Calculated properties

According to HSE06 hybrid DFT, Cu2CoSnS4 (I-42m) has a calculated least direct gap of 1.57 eV and a calculated band gap with spin-orbit coupling of 1.52 eV.
At the r2SCAN meta-GGA level, CsErP₄O₁₂ (No. 14) (remark: 4f levels left out) shows a calculated least direct gap of 6.51 eV.